First-principles data

formula; case; functional; remark; ¹¹⁵In nuclear quadrupole coupling constant (C_Q) [MHz]; EFG asymmetry parameter η
amorphous InGaZnO4 (cooled at 270 K/ps); "In atom (bonded to 6 O; 3.59 Å from the defect) at an O vacancy holding one H (charge +1; as H on metal; the missing O was bonded to 2 In, 1 Ga and 1 Zn; nearest metals Ga at 1.8 Å, In at 2.2 Å, In at 2.3 Å, Zn at 2.4 Å and In at 3.6 Å)"; r²SCAN; "such values missed their lab check, which had only other elements; a learned potential made the glass"; 98; 0.74